First-principles data

When the reaction Ru(dmbd)(CO)3 → Ru(dmbd)(CO)2* + CO (Ru(dmbd)(CO)3 = tricarbonyl(2,3-dimethylbutadiene)ruthenium) on fluorine-functionalized amorphous HfO2 at a coverage of 6.7 F/nm² (simulation cell cross-section 1.19 nm²) is calculated with r²SCAN+rVV10 (remark: one patch of a glass that a learned potential made; the slab has a lower form), the Ru–F separation at the saddle point for the bond that forms is 2.72 Å, the dTS(Ru–C) of the bond cleaved in the reaction is 2.54 Å, the lower bound on the imaginary frequency of the transition state is 144 1/cm and the ZPE correction to the transition-state energy, relative to the separated reactants is 0.00 eV.
When the reaction RuCp2 → Ru(C5H5)* + C5H5* (RuCp2 = bis(cyclopentadienyl)ruthenium) on fluorine-functionalized amorphous Al2O3 at a coverage of 7.2 F/nm² (simulation cell cross-section 1.11 nm²) is calculated with r²SCAN+rVV10 (remark: a structure isn't fully relaxed; one patch of a glass that a learned potential made; the slab has a lower form), the Ru–F separation at the saddle point for the bond that forms is 2.88 Å, the C–Al separation at the saddle point for the bond that forms is 2.19 Å, the Ru-C interatomic distance at the TS geometry (min. of 5 bonds broken in the reaction) is 2.46 Å, the longest of the 5 scissile Ru–C bond lengths in the TS geometry is 4.12 Å, the lower bound on the imaginary frequency of the transition state is 39 1/cm and the ZPE correction to the transition-state energy, relative to the separated reactants is -0.02 eV.